First-principles data

compound; symmetry; theory; result; expt.
rock-salt SrSe; Fm-3m; DFT-PBEsol; "arithmetic mean of the Voigt and Reuss shear moduli 29.21 GPa; VRH-averaged elastic modulus E 72.18 GPa; elastic stiffness coefficient c11 106.9 GPa; elastic stiffness coefficient c12 14.70 GPa; elastic stiffness coefficient c44 21.34 GPa; Hill-averaged Poisson ratio 0.235"; -
Al2PSb; Cm, no. 8; SevenNet-l3i5 (machine-learned potential); "arithmetic mean of the Voigt and Reuss shear moduli 27.64 GPa; VRH-averaged elastic modulus E 71.66 GPa; elastic stiffness coefficient c11 96.98 GPa; elastic stiffness coefficient c12 37.55 GPa; elastic stiffness coefficient c13 39.09 GPa; elastic stiffness coefficient c33 103.1 GPa"; -
CsKGeF6; P3m1; PET-MAD-S 1.6+D3(BJ) (machine-learned potential); "arithmetic mean of the Voigt and Reuss shear moduli 12.75 GPa; VRH-averaged elastic modulus E 31.04 GPa; highest zone-center phonon frequency of the computed cell 595.2 cm^-1; Hill-averaged Poisson ratio 0.217; longitudinal acoustic velocity (polycrystalline average) 2.949 km/s; transverse elastic wave velocity in the polycrystal 1.773 km/s"; -
intermetallic Ta3Nb3HgSn; R3, no. 146; SevenNet-l3i5 (machine-learned potential); "arithmetic mean of the Voigt and Reuss shear moduli 39.01 GPa; VRH-averaged elastic modulus E 108.9 GPa; highest zone-center phonon frequency of the computed cell 189.0 cm^-1; formation energy referenced to the Pm-3 phases of Nb6HgSn and Ta6HgSn -5.803 meV/atom; Hill-averaged Poisson ratio 0.396; longitudinal acoustic velocity (polycrystalline average) 4.258 km/s"; -
titanium tungsten nitride (TiWN); P3m1, no. 156; PET-MAD-S 1.6 (machine-learned potential); "arithmetic mean of the Voigt and Reuss shear moduli 89.64 GPa; VRH-averaged elastic modulus E 242.2 GPa; elastic stiffness coefficient c11 442.3 GPa; elastic stiffness coefficient c12 180.2 GPa; elastic stiffness coefficient c13 198.7 GPa; elastic stiffness coefficient c33 395.6 GPa"; -
intermetallic PtNi6; C2/m, no. 12; MEAM (force field); "arithmetic mean of the Voigt and Reuss shear moduli 79.55 GPa; VRH-averaged elastic modulus E 210.4 GPa; Hill-averaged Poisson ratio 0.323; longitudinal acoustic velocity (polycrystalline average) 5.210 km/s; transverse elastic wave velocity in the polycrystal 2.666 km/s; Debye characteristic temperature from elastic data 392.8 K"; -
titanium vanadium germanide (TiVGe4); F222, no. 22; SevenNet-0 (machine-learned potential); "arithmetic mean of the Voigt and Reuss shear moduli 47.89 GPa; VRH-averaged elastic modulus E 127.7 GPa; Hill-averaged Poisson ratio 0.333; longitudinal acoustic velocity (polycrystalline average) 5.240 km/s; transverse elastic wave velocity in the polycrystal 2.622 km/s; Debye characteristic temperature from elastic data 351.4 K"; -
Ta5Nb; P2/m; PET-OMAD-S (machine-learned potential); "arithmetic mean of the Voigt and Reuss shear moduli 26.43 GPa; VRH-averaged elastic modulus E 75.41 GPa; Hill-averaged Poisson ratio 0.427; longitudinal acoustic velocity (polycrystalline average) 3.636 km/s; transverse elastic wave velocity in the polycrystal 1.300 km/s; Debye characteristic temperature from elastic data 168.9 K"; -
indium gallium arsenide (In4GaAs5); Imm2, no. 44; PET-OMat-S (machine-learned potential); "arithmetic mean of the Voigt and Reuss shear moduli 26.91 GPa; VRH-averaged elastic modulus E 68.48 GPa; highest zone-center phonon frequency of the computed cell 228.3 cm^-1; Hill-averaged Poisson ratio 0.272; empirically estimated Vickers hardness 4.064 GPa; longitudinal acoustic velocity (polycrystalline average) 4.037 km/s"; -
manganese iron germanide (Mn3Fe3Ge2); Amm2, no. 38; MACE-MPA-0 (machine-learned potential); "arithmetic mean of the Voigt and Reuss shear moduli 58.81 GPa; VRH-averaged elastic modulus E 146.3 GPa"; -
Cd2Zn2TeSe3; R3m, no. 160; MACE-MPA-0+D3(BJ) (machine-learned potential); "arithmetic mean of the Voigt and Reuss shear moduli 14.36 GPa; VRH-averaged elastic modulus E 39.14 GPa; elastic stiffness coefficient c11 69.99 GPa; elastic stiffness coefficient c12 35.66 GPa; elastic stiffness coefficient c13 32.51 GPa; elastic stiffness coefficient c33 88.64 GPa"; -
intermetallic Ti3VCo8Sn4; Pm-3m, no. 221; MACE-MPA-0 (machine-learned potential); "arithmetic mean of the Voigt and Reuss shear moduli 44.04 GPa; VRH-averaged elastic modulus E 121.6 GPa; highest zone-center phonon frequency of the computed cell 252.3 cm^-1; formation energy referenced to the Fm-3m phases of VCo2Sn and TiCo2Sn 0.813 meV/atom; Hill-averaged Poisson ratio 0.381"; -
indium gallium aluminum antimonide (InGa2AlSb4); Cm, no. 8; PET-OMAD-S (machine-learned potential); "arithmetic mean of the Voigt and Reuss shear moduli 24.87 GPa; VRH-averaged elastic modulus E 63.55 GPa; Hill-averaged Poisson ratio 0.278; empirically estimated Vickers hardness 3.755 GPa; longitudinal acoustic velocity (polycrystalline average) 3.907 km/s; transverse elastic wave velocity in the polycrystal 2.167 km/s"; -
aluminum indium gallium arsenide (AlInGa6As8); Pm, no. 6; MACE-MPA-0 (machine-learned potential); "arithmetic mean of the Voigt and Reuss shear moduli 29.15 GPa; VRH-averaged elastic modulus E 75.62 GPa; highest zone-center phonon frequency of the computed cell 340.0 cm^-1; formation energy referenced to the R3m phases of InGa3As4 and AlGa3As4 0.975 meV/atom"; -
strontium calcium chloride (SrCaCl4); R-3m, no. 166; MACE-MPA-0 (machine-learned potential); "arithmetic mean of the Voigt and Reuss shear moduli 10.87 GPa; VRH-averaged elastic modulus E 29.86 GPa; elastic stiffness coefficient c11 54.27 GPa; elastic stiffness coefficient c12 29.67 GPa; elastic stiffness coefficient c13 35.07 GPa; elastic stiffness coefficient c33 47.25 GPa"; -
In3Al2GaZn3O12; Cm, no. 8; MACE-MPA-0 (machine-learned potential); "arithmetic mean of the Voigt and Reuss shear moduli 58.63 GPa; VRH-averaged elastic modulus E 156.4 GPa; highest zone-center phonon frequency of the computed cell 619.6 cm^-1; formation energy referenced to the R3m phases of InGaZnO4 and InAlZnO4 -2.131 meV/atom"; -
In3Ga3P3SbAs2; Cm, no. 8; PET-OMAD-S (machine-learned potential); "arithmetic mean of the Voigt and Reuss shear moduli 28.31 GPa; VRH-averaged elastic modulus E 73.23 GPa; highest zone-center phonon frequency of the computed cell 337.9 cm^-1; formation energy referenced to the P1 phases of InGaPAs and InGaPSb 15.82 meV/atom; Hill-averaged Poisson ratio 0.293; empirically estimated Vickers hardness 4.275 GPa"; -
intermetallic Fe8Co4Ni3Pd; Pmm2, no. 25; EAM (force field); "arithmetic mean of the Voigt and Reuss shear moduli 43.43 GPa; VRH-averaged elastic modulus E 118.2 GPa; highest zone-center phonon frequency of the computed cell 289.9 cm^-1; Hill-averaged Poisson ratio 0.361; longitudinal acoustic velocity (polycrystalline average) 4.822 km/s; transverse elastic wave velocity in the polycrystal 2.249 km/s"; -
indium gallium aluminum oxide (In2GaAlO6); R-3, no. 148; SevenNet-0+D3(BJ) (machine-learned potential); "arithmetic mean of the Voigt and Reuss shear moduli 76.96 GPa; VRH-averaged elastic modulus E 197.1 GPa; elastic stiffness coefficient c11 319.1 GPa; elastic stiffness coefficient c12 147.8 GPa; elastic stiffness coefficient c13 73.85 GPa; elastic stiffness coefficient c33 192.0 GPa"; -
Fe2GeS2Se; Pc, no. 7; MACE-MPA-0 (machine-learned potential); "arithmetic mean of the Voigt and Reuss shear moduli 87.97 GPa; VRH-averaged elastic modulus E 208.5 GPa; Hill-averaged Poisson ratio 0.185; longitudinal acoustic velocity (polycrystalline average) 6.051 km/s; transverse elastic wave velocity in the polycrystal 3.762 km/s; Debye characteristic temperature from elastic data 505.4 K"; -
Sb4SeS3I4; Pm; PET-MAD-S 1.6+D3(BJ) (machine-learned potential); "arithmetic mean of the Voigt and Reuss shear moduli 11.28 GPa; VRH-averaged elastic modulus E 28.72 GPa; highest zone-center phonon frequency of the computed cell 320.0 cm^-1; formation energy referenced to the Pnma phases of SbSeI and SbSI 1.941 meV/atom; Hill-averaged Poisson ratio 0.273"; -
yttrium oxide (Y2O3); R-3c, no. 167; SevenNet-0 (machine-learned potential); "arithmetic mean of the Voigt and Reuss shear moduli 58.68 GPa; VRH-averaged elastic modulus E 154.2 GPa; elastic stiffness coefficient c11 243.3 GPa; elastic stiffness coefficient c12 127.1 GPa; elastic stiffness coefficient c13 92.46 GPa; elastic stiffness coefficient c33 166.8 GPa"; Y2O3 (Ia-3): shear modulus 65 GPa, Young's modulus 171.5 GPa
Fe4Sb3AsS4; P1, no. 1; PET-OMat-S (machine-learned potential); "arithmetic mean of the Voigt and Reuss shear moduli 86.77 GPa; VRH-averaged elastic modulus E 217.2 GPa; highest zone-center phonon frequency of the computed cell 431.1 cm^-1; formation energy referenced to the P21/c phases of FeSbS and FeAsS 15.31 meV/atom; Hill-averaged Poisson ratio 0.252; longitudinal acoustic velocity (polycrystalline average) 6.202 km/s"; -
intermetallic MnFePtNi9; Amm2, no. 38; SevenNet-0 (machine-learned potential); "arithmetic mean of the Voigt and Reuss shear moduli 58.55 GPa; VRH-averaged elastic modulus E 159.7 GPa; highest zone-center phonon frequency of the computed cell 269.6 cm^-1; formation energy referenced to the Cmmm phases of Mn2PtNi9 and Fe2PtNi9 8.134 meV/atom; Hill-averaged Poisson ratio 0.364; longitudinal acoustic velocity (polycrystalline average) 5.200 km/s"; -
Mg2Hf2ZrTiO10; Cm; MACE-MPA-0 (machine-learned potential); "arithmetic mean of the Voigt and Reuss shear moduli 60.11 GPa; VRH-averaged elastic modulus E 156.8 GPa; highest zone-center phonon frequency of the computed cell 686.0 cm^-1; formation energy referenced to the Amm2 phases of MgHfTiO5 and MgHfZrO5 3.037 meV/atom; Hill-averaged Poisson ratio 0.304; longitudinal acoustic velocity (polycrystalline average) 6.214 km/s"; -
magnesium zinc oxide (MgZnO2); P-4m2, no. 115; DFT-PBE; "arithmetic mean of the Voigt and Reuss shear moduli 43.78 GPa; VRH-averaged elastic modulus E 117.2 GPa; elastic stiffness coefficient c11 203.2 GPa; elastic stiffness coefficient c12 58.60 GPa; elastic stiffness coefficient c13 106.6 GPa; elastic stiffness coefficient c33 141.4 GPa"; -
InGaAlP3; P3m1; PET-MAD-S 1.6 (machine-learned potential); "arithmetic mean of the Voigt and Reuss shear moduli 40.91 GPa; VRH-averaged elastic modulus E 103.5 GPa; elastic stiffness coefficient c11 134.0 GPa; elastic stiffness coefficient c12 45.86 GPa; elastic stiffness coefficient c13 37.34 GPa; elastic stiffness coefficient c33 153.6 GPa"; -
tantalum niobium phosphide (TaNbP2); Pc, no. 7; PET-MAD-S 1.6+D3(BJ) (machine-learned potential); "arithmetic mean of the Voigt and Reuss shear moduli 102.8 GPa; VRH-averaged elastic modulus E 257.3 GPa; highest zone-center phonon frequency of the computed cell 390.4 cm^-1; formation energy referenced to the I41md phases of NbP and TaP -0.677 meV/atom"; -
tungsten oxide (WO3); Cmcm, no. 63; PBE+U; "arithmetic mean of the Voigt and Reuss shear moduli 64.51 GPa; VRH-averaged elastic modulus E 169.0 GPa; Hill-averaged Poisson ratio 0.310; longitudinal acoustic velocity (polycrystalline average) 5.914 km/s; transverse elastic wave velocity in the polycrystal 3.104 km/s; Debye characteristic temperature from elastic data 425.1 K"; WO3 (phase not stated): Debye temperature 380 K (1 to 55 K, calorimetric, heat capacity)
Mo3Ge2Si4; C2/m, no. 12; PET-OMat-S (machine-learned potential); "arithmetic mean of the Voigt and Reuss shear moduli 146.3 GPa; VRH-averaged elastic modulus E 346.9 GPa; Hill-averaged Poisson ratio 0.185; longitudinal acoustic velocity (polycrystalline average) 7.298 km/s; transverse elastic wave velocity in the polycrystal 4.536 km/s; Debye characteristic temperature from elastic data 615.5 K"; -
Fe2GeSi; P21, no. 4; PET-OMat-S (machine-learned potential); "arithmetic mean of the Voigt and Reuss shear moduli 107.9 GPa; VRH-averaged elastic modulus E 268.7 GPa"; -
aluminum gallium arsenide (Al3GaAs4); P-43m, no. 215; PET-OMat-S+D3(BJ) (machine-learned potential); "arithmetic mean of the Voigt and Reuss shear moduli 39.65 GPa; VRH-averaged elastic modulus E 100.4 GPa; formation energy referenced to the F-43m phases of AlAs and GaAs 0.702 meV/atom; Hill-averaged Poisson ratio 0.266; empirically estimated Vickers hardness 5.986 GPa; longitudinal acoustic velocity (polycrystalline average) 5.509 km/s"; -